With r²SCAN+rVV10, we obtain for a surface Al atom (bonded to 9 Al, and to Cl of the adsorbate; 0.2 Å above the adsorbate-free surface's top heavy atom) beside the adsorbed product of the step SiH2Cl* → SiH2* + Cl* (earlier: SiH2Cl2 dissociates at its bond to Cl) on bare Al(111) (coverage 0.91 per nm²) (remark: the product may have lower forms) a lower end of the Al–Al bond-length range of 2.78 Å, a maximum Al–Al bond length of 3.01 Å and a surface–adsorbate Al–Cl bond length of 2.21 Å.